Simulation summary

Within r2SCAN, monoclinic Be3SiO5 [#4] is found to have a formation energy from the elements of -2.93 eV/atom.

Within r2SCAN, orthorhombic Al2Mo3Si4 [#21] is found to have a V/N of 13.9 Å³/atom.

Re2AgB3 [P-3m1] was studied in r2SCAN+rVV10, where its V/N equals 10.9 Å³/atom.

Within r2SCAN, the (11-20) surface plane of rhombohedral GaSiPN4 [#148] (remark: perhaps lowered by a distortion) is found to have a surface formation energy of 2.24 J/m^2.

Within r2SCAN+rVV10, trigonal GeSiH3 [#147] is found to have a ρ of 2.58 g cm⁻³ and a cohesive energy of the solid of 3.13 eV/atom.

Within PBE0, Lu4HfO8 [Cmc21] is found to have a magnetic moment per atom of 0.00 μB per atom.

Within HSE06, AgAlO2 [Pna21] is found to have a calculated minimum direct energy gap of 2.66 eV.

tetragonal V5Sc3N [#123] was studied in r2SCAN, from the Fermi surface, where its mean plasma frequency equals 2.13 eV.

CuAu-ordered AlGaN2 (temperature: 300, grain: 20) was studied in Boltzmann equation in r2SCAN, where its average lattice thermal conductivity at 300 K from the Boltzmann transport equation with r2SCAN equals 145.14 W/mK, its smallest principal value of the lattice thermal conductivity tensor at 300 K from the Boltzmann transport equation with r²SCAN equals 118.59 W/mK, its lattice thermal conductivity anisotropy ratio κ_max/κ_min at 300 K (BTE, r2SCAN) equals 1.34, its average phonon broadening relative to mode frequency at 300 K from the BTE with the r2SCAN functional equals 0.33 %, its wave-like tunneling fraction of the lattice thermal conductivity at 300 K from the Boltzmann transport equation with r2SCAN equals 0.04 % and its average lattice thermal conductivity at 300 K for a grain size of 20 nm (r2SCAN) equals 18.2 W/mK.

Within r2SCAN, tetragonal HgOs5Ti6 [#123] is found to have a modulus of elasticity in shear of 114 GPa and a Young's modulus E of 292 GPa.

Within r2SCAN, cubic ZnPb3O4 [#217] (remark: without spin-orbit coupling) is found to have a calculated E_g of 0.28 eV.

rhombohedral GaInF6 [#148] was studied in HSE06 with spin-orbit coupling where it matters, over all directions, where its m_e* equals 0.51 m₀.

Within r2SCAN with independent particles and HSEsol's gap, at 1310 nm, orthorhombic AuSi2P3 [#36] (gap: own, wavelength: 1310, thickness: 500) is found to have an index of refraction at λ = 1310 nm (if hν is below the direct bandgap) of 3.76 and a refractive-index anisotropy Δn at 1310 nm (when below the direct energy gap) of 0.151.

Within r2SCAN, Sr2SiO4 [Pna21] (temperature: 300) is found to have a relative weight of four-phonon processes in the scattering of heat-conducting phonons at 300 K (r2SCAN Boltzmann transport) of 23.0 % and a phonon mean-free-path at a normalised accumulated thermal conductivity of 0.5 at 300 K (Peierls–Boltzmann equation, r²SCAN) of 6.8 nm.

trigonal TlLi3F6 [#159] was studied in HSE06, where its calculated E_g equals 5.21 eV.

Li3Ti4O8 [P-4m2] (wavelength: 555, thickness: 200) was studied in PBEsol, where its a* value equals 26, its b* value equals -2, its metric chroma (C*) equals 26, its flat-surface absorptance averaged over the solar spectrum equals 55 %, its luminous transmittance in daylight (200 nm film) equals 10 % and its width of the photon-energy interval showing hyperbolic behaviour equals 0.64 eV.